Crystal  Space group  Theory  Result  experimental value
tetragonal Ca₂Ir₄GaGe₃  #115  DFT-r2SCAN  formation energy -0.72 eV per atom  -
triclinic InPuSn₂Cl₈  #2  r2SCAN+U  mean Bader charge (In) 0.84 e; mean Bader charge (Pu) 2.08 e; mean Bader charge (Sn) 1.35 e; mean Bader charge (Cl) -0.70 e  -
Ba3Si4  Immm  DFT-r2SCAN  permittivity at 633 nm (ε1) 6.1; permittivity at 633 nm (ε2) 6.8  -
CaFe3Si2O8(OH)  Pnma  r2SCAN+U shifted to the HSE06 gap  refractive index at long wavelengths 2.02; electronic permittivity 4.09; birefringence at long wavelengths 0.486; birefringence at 589 nm 1.500; onset of direct absorption at 1 per μm 1.61 eV; calculated onset above band gap 0.00 eV  refractive index 1.883 (ilvaite, at 589 nm, greatest principal value)
stannite copper cobalt tin selenide  -  DFT-r2SCAN  net magnetic moment 0.00 μB per atom  -
Ti2VAl  Fm-3m  DFT-r2SCAN  absorption of a small sphere in water (400 to 700 nm) 10 μm²/μm³; absorption of a small sphere in water (700 to 1350 nm) 4.8 μm²/μm³  -
trigonal TlSrIO₆  #149  DFT-r2SCAN  electron mass (in the ab plane) 0.41 m_e; electron mass (along c) 0.59 m_e  -
rhombohedral Hf₂BiP  #160  DFT-r2SCAN  formation energy -0.86 eV per atom  -
orthorhombic CaNiPuS₃  #63  DFT-r2SCAN  mean Bader basin volume (Ca) 13.7 Å³; mean Bader basin volume (Ni) 12.9 Å³; mean Bader basin volume (Pu) 18.9 Å³; mean Bader basin volume (S) 25.6 Å³  -
tetragonal BaRu₂P₂  #139  DFT-r2SCAN  electrons per atom (filled shells, Ba 5p) 6.0; band centre from the Fermi level (filled shells, Ba 5p) -13.94 eV; electrons per atom (filled shells, Ru 4d) 7.5; band centre from the Fermi level (filled shells, Ru 4d) -2.90 eV; electrons per atom (filled shells, P 3p) 3.7; band centre from the Fermi level (filled shells, P 3p) -4.33 eV  -
Cs2YGaBr6  P21/c  r2SCAN+rVV10  electrons per atom (filled shells, Br 4p) 5.5; band centre from the valence band top (filled shells, Br 4p) -2.16 eV  -
orthorhombic BaHo₂S₄  #62  r2SCAN+rVV10 shifted to the HSE06 gap  refractive index at 589 nm (along a) 2.43; refractive index at 589 nm (along b) 2.49; refractive index at 589 nm (along c) 2.47  -